Computed values

FeTa<sub>2</sub>S<sub>6</sub> (space group C2/m) / r2SCAN+rVV10 / Fe-site μ<sub>spin</sub> magnitude (incl. SOC) 2.37 μ_B
CsScGe<sub>2</sub>Br<sub>8</sub> (space group P-3) / r2SCAN+rVV10 / conduction-band effective mass 3.60 m₀
Cu<sub>6</sub>InO<sub>8</sub>Cl (space group Fm-3m) / HSE06 / max. abs. magnetic moment per Cu atom (within atomic spheres) 0.72 μ_B
NpO(SO<sub>4</sub>) (space group C2/c) / r2SCAN / ΔE<sub>hull</sub> 0.0 meV atom⁻¹ / cohesive energy 5.45 eV/atom / density 5.18 g/cm³ / DFT+SOC formation energy -2.370 eV/atom
V2Mn2Fe2GeSi (space group P-4m2) / r2SCAN / interband imaginary permittivity ε″ at 3 eV 33 / interband imaginary permittivity ε″ at 5 eV 11
Ba<sub>2</sub>Ga (space group Pnma) / r2SCAN / DOS(E<sub>F</sub>) 1.08 per eV per atom
NiIrZnGa (space group F-43m) / r2SCAN / Ni-site μ<sub>spin</sub> magnitude (incl. SOC) 0.22 μ_B / total spin moment M<sub>spin</sub> with spin–orbit coupling (SOC) 0.25 μB per formula unit
Hf<sub>2</sub>MnFe<sub>5</sub>B<sub>2</sub> (space group P4/mbm) / r2SCAN / D(E<sub>F</sub>) with spin-orbit interaction 0.50 per eV per atom / cohesive energy with SOC 5.29 eV/atom
Ba<sub>2</sub>Rh (space group C2/m) / r2SCAN+rVV10 / ΔE<sub>f</sub> -0.17 eV/atom
Pd<sub>8</sub>AuAl<sub>2</sub> (space group Immm) / r2SCAN / ΔE<sub>f</sub> -0.47 eV/atom
MgHf (space group P4/nmm) / r2SCAN / unscreened plasma energy of the conduction electrons 3.91 eV / minimum unscreened ħω_p over polarizations 2.87 eV / energy of the lowest plasmon mode 13.80 eV / localized surface plasmon resonance quality factor −ε<sub>1</sub>/ε<sub>2</sub> at 633 nm 0.03 / fraction of incident sunlight absorbed by an opaque specimen 38 % / T<sub>vis</sub> of a 10 nm film 16 %
Eu3S4 (space group I-43d) / r2SCAN / ε<sub>1</sub> at 633 nm 3.6 / imaginary relative permittivity (2nk) at 633 nm 1.0